Computed values

Calculations on In4SSe3 (space group P-6m2, #187) with r²SCAN+D4 (remark: doubtful: it includes the strain energy of another functional's geometry) yield an energy relative to the P3m1 order with 17% unlike pairs of 0.186 meV/atom.
Calculations on AlAs3Ga2 (space group P6_3mc, #186) with RPBE (remark: doubtful: it includes the strain energy of another functional's geometry) yield an energy relative to the P3m1 order with 17% unlike pairs of 0.636 meV/atom.
With PET-OMat-S (machine-learned potential), we obtain for CuPt-ordered AsGa2P (space group R3m, #160) an energy relative to the P3m1 order with 17% unlike pairs of 0.184 meV/atom.
With r²SCAN+rVV10, we obtain for Al2GaN3 (space group P3m1, #156) (P3m1-ordered, unlike-pair fraction 33%) (remark: doubtful: it includes the strain energy of another functional's geometry) an energy relative to the P3m1 order with 17% unlike pairs of 0.742 meV/atom.
Calculations on C3NbW2 (space group P6_3/mmc, #194) with PBEsol (remark: doubtful: the cells may differ in a second way, such as a distortion that only some of them made, so their differences needn't come from the stated change) yield an energy relative to the P3m1 order with 17% unlike pairs of -453.1 meV/atom.
With HSE06, we obtain for CuPt-type AlInP2 (remark: doubtful: it includes the strain energy of another functional's geometry) an energy relative to the P3m1 order with 17% unlike pairs of -4.154 meV/atom.
With PET-MAD-S 1.6+D3(BJ) (machine-learned potential), we obtain for CuPt-ordered AsIn2P (space group R3m, #160) an energy relative to the P3m1 order with 17% unlike pairs of -0.255 meV/atom.
With SCAN, we obtain for AlAs2Ga (space group P3m1, #156) (P3m1-ordered, unlike-pair fraction 33%) (remark: doubtful: it includes the strain energy of another functional's geometry) an energy relative to the P3m1 order with 17% unlike pairs of 0.951 meV/atom.
Calculations on Ga4SSe3 (space group P-6m2, #187) with PBEsol+D3 (remark: doubtful: it includes the strain energy of another functional's geometry) yield an energy relative to the P3m1 order with 17% unlike pairs of -0.037 meV/atom.
With PBE, we obtain for AlGa2N3 (space group P6_3mc, #186) an energy relative to the P3m1 order with 17% unlike pairs of 0.872 meV/atom.
With SCAN, we obtain for AlGaN2 (space group P3m1, #156) (P3m1-ordered, unlike-pair fraction 33%) (remark: doubtful: it includes the strain energy of another functional's geometry) an energy relative to the P3m1 order with 17% unlike pairs of 0.027 meV/atom.
Calculations on GaN3Sc2 (space group P6_3/mmc, #194) with PET-MAD-S 1.6 (machine-learned potential) yield an energy relative to the P3m1 order with 17% unlike pairs of -22.08 meV/atom.
With MACE-MPA-0 (machine-learned potential), we obtain for MgO2Zn (space group R3m, #160) an energy relative to the P3m1 order with 17% unlike pairs of -8.149 meV/atom.
With RPBE, we obtain for AlGa2Sb3 (space group P6_3mc, #186) (remark: doubtful: it includes the strain energy of another functional's geometry) an energy relative to the P3m1 order with 17% unlike pairs of 0.448 meV/atom.